First-principles data

PBEsol on r²SCAN+rVV10 geometries predicts that a free-standing (011) film of 8 cation layers cut from polar orthorhombic (Pca21) HfO2 (polar axis c, with 2 × (F⁻ added on the positive face and O replaced by F on the negative face) per 37 Å² cell) (remark: not checked against measurements; includes the effect of the field from its faces' net charge; it may have no barrier to the lower form; rough, as the bare film leaves this phase; only metastable) has a reaction energy ΔE_r of the bare film with HF, releasing H2O, per pair of charges placed on the faces (negative if exothermic) of -1.416 eV.
transition-state theory on r²SCAN+rVV10 predicts that the reaction O-H* + Mo(NMe2)4 → O-Mo(NMe2)3* + HNMe2 (Mo(NMe2)4 = tetrakis(dimethylamido)molybdenum) on methylated amorphous SiO2 with 2.8 Si-CH3/nm² and 1.4 OH/nm² (model of SiOCH) (at a gas pressure of 10 Pa, in a 1.45 nm² simulation cell) (remark: this method missed its lab check on sticking probabilities; one patch of a glass that a learned potential made; the slab may have a lower form) has an Arrhenius activation energy E_a with the adsorbed state as initial state, T = 250 °C of 0.05 eV, a log₁₀ of the Arrhenius prefactor for the surface reaction starting from the adsorbed state, in s⁻¹, at 250 °C of 12.1, a log10 of the first-order rate constant for reaction of the adsorbed species, in s⁻¹, at 250 °C of 11.6 and a base-10 logarithm of the reactive sticking coefficient, 250 °C of 0.0.
r2SCAN predicts that an O atom (bonded to 1 In, 1 Ga and 2 Zn at 1.86 to 2.22 Å) in InGaZnO4 in a low-density amorphous state at 5.24 g/cm³ (no defects, quench #2) (remark: such values missed their lab check; a learned potential made the glass) has a NQCC C_Q for ¹⁷O of -3.64 MHz and an electric field gradient asymmetry parameter of 0.86.
DD-PBE0 on HSE06 geometries gives a V_O-V_Al pair in theta-Al2O3 (charge +1, spin 1, on the Al site with 4 O at a mean 1.77 Å and the O site with 3 Al at a mean 1.83 Å, about C1 symmetry, nucleus: O with 3 Al at 1.79 to 1.93 Å, 3.07 Å from the atom with the most spin) a ¹⁷O A_iso of -28.5 MHz, an A_dip(¹⁷O) (A∥ = A_iso + 2A_dip) of -41.5 MHz, a ¹⁷O NQCC of -7.24 MHz and a spin-up minus spin-down electron count in the atom's Voronoi cell of 0.504 electrons.